First-principles data

When the reaction O-H* + Ta(NMe2)5 → O-Ta(NMe2)4* + HNMe2 (first ligand exchange) on OH-covered bixbyite In2O3(111), bridging OH site density 3.4 per nm² (1.78 nm² cell) is calculated with r2SCAN+rVV10, the r(Ta-O), bond formed, in the product geometry is 1.88 Å.